First-principles data

TiTa5W6 (C2/m), neutral W vacancy defect (VW) (next to 6 Ta and 2 Ti), 24 atoms per supercell, pure elements as reference; HSE06 (remark: doubtful: it includes the strain energy of another functional's geometry); defect formation enthalpy ΔH_f: 3.4 eV
La2Pd6P (R-3m); MACE-MPA-0 (machine-learned potential); cell volume per atom: 19 Å³/atom
Hf2ZnSi (P-1), substitutional Ni impurity at the Si site (NiSi), on 1 of 8 sublattice sites; PBEsol; ΔE_sub: 1.7 eV
CuCd2GaSe4 (Pmn21); r2SCAN; E_form: -0.6 eV/atom
Ti2Nb2Ge7Si (C2), neutral Nb vacancy (next to 8 Ge and 2 Si), 24-atom cell, from the pure elements; SevenNet-l3i5 (machine-learned potential); defect formation enthalpy ΔH_f: 2.6 eV
Ti2MoPd (Fm-3m), neutral Mo-on-Pd antisite (MoPd), 32 atoms per supercell, pure elements as reference; HSE06 (remark: doubtful: it includes the strain energy of another functional's geometry); defect formation enthalpy ΔH_f: 1.5 eV
Ag3Te2 (P2), substitutional Au impurity at the Ag site (AuAg) (10-fold site), on 1 of 18 sublattice sites; PBEsol; ΔE_sub: 0.1 eV
Ga2PAs (P-1); HSE06; near-Fermi-level density of states (DOS, window half-width ≈ 0.4 eV): 0.303 states/eV per atom